{"compound": "monoclinic F12 Sb2 Sr1", "space_group": "C2", "method": "r²SCAN+rVV10", "C44 [GPa]": 8.7, "C55 [GPa]": 13.4, "C66 [GPa]": 4.6, "C15 [GPa]": 5.4, "C25 [GPa]": -5.6, "C35 [GPa]": -0.3}
{"compound": "tetragonal Te4 Zr1", "space_group": "P4/mcc", "method": "r²SCAN+rVV10", "C11 [GPa]": 81.0, "C12 [GPa]": 19.1, "C13 [GPa]": 5.0, "C33 [GPa]": 63.4, "C44 [GPa]": 16.6, "C66 [GPa]": 30.8}
{"compound": "tetragonal As1 Ge1 Pt5", "space_group": "P4/mmm", "method": "DFT-r2SCAN", "C11 [GPa]": 233, "C12 [GPa]": 208, "C13 [GPa]": 173, "C33 [GPa]": 245, "C44 [GPa]": 2.8, "C66 [GPa]": 104}
{"compound": "rhombohedral cadmium orthotellurate", "space_group": "R-3", "method": "DFT-r2SCAN", "C11 [GPa]": 190, "C12 [GPa]": 92.7, "C13 [GPa]": 98.4, "C33 [GPa]": 172, "C44 [GPa]": 40.8, "C14 [GPa]": -2.3}
{"compound": "Sr2Ag2Zn3", "space_group": "C2/m", "method": "DFT-r2SCAN", "C46 [GPa]": 4.2}
{"compound": "tetragonal Mg1 Mn1 Si1", "space_group": "P4/nmm", "method": "DFT-r2SCAN", "C11 [GPa]": 132, "C12 [GPa]": 33.6, "C13 [GPa]": 38.5, "C33 [GPa]": 152, "C44 [GPa]": 48.3, "C66 [GPa]": 43.0}
{"compound": "cubic Nb1 Ni4 Ru1", "space_group": "F-43m", "method": "DFT-r2SCAN", "C11 [GPa]": 403, "C12 [GPa]": 164, "C44 [GPa]": 127}
{"compound": "tetragonal Au1 Zr2", "space_group": "I4/mmm", "method": "DFT-r2SCAN", "C11 [GPa]": 192, "C12 [GPa]": 80.8, "C13 [GPa]": 112, "C33 [GPa]": 159, "C44 [GPa]": 68.6, "C66 [GPa]": 38.2}
{"compound": "Mg5Ag4Ga", "space_group": "P4/mmm", "method": "DFT-r2SCAN", "C11 [GPa]": 77.4, "C12 [GPa]": 64.2, "C13 [GPa]": 59.6, "C33 [GPa]": 80.4, "C44 [GPa]": 53.6, "C66 [GPa]": 48.4}
{"compound": "La5Al4", "space_group": "C2/m", "method": "DFT-r2SCAN", "C11 [GPa]": 81.9, "C12 [GPa]": 32.5, "C13 [GPa]": 31.8, "C22 [GPa]": 86.6, "C23 [GPa]": 36.9, "C33 [GPa]": 58.5}
{"compound": "triclinic C32H22Cd2N6O14", "space_group": "P-1", "method": "r²SCAN+rVV10", "C24 [GPa]": 1.5, "C25 [GPa]": -2.5, "C26 [GPa]": -10.0, "C34 [GPa]": -2.2, "C35 [GPa]": -6.5, "C36 [GPa]": 1.0}
{"compound": "ZrRh4Ga3", "space_group": "R-3m", "method": "DFT-r2SCAN", "C11 [GPa]": 271, "C12 [GPa]": 181, "C13 [GPa]": 151, "C33 [GPa]": 301, "C44 [GPa]": 24.2, "C14 [GPa]": -34.0}